{"compound": "cubic AlNi", "space_group": "Pm-3m", "system": "calcium diffusing by the vacancy mechanism, from substitutional Ca on the Ni sublattice plus an Ni vacancy, the most stable pair having Ca on an Al site", "method": "r²SCAN", "Ca magnetic moment in the lowest-energy configuration [Bohr magnetons]": 0, "ΔV_rel (ground state) [Å³]": 15.3, "shortest Ca-Ni distance in the lowest-energy state [Å]": 2.58, "shortest Ca-Al distance in the lowest-energy state [Å]": 2.80}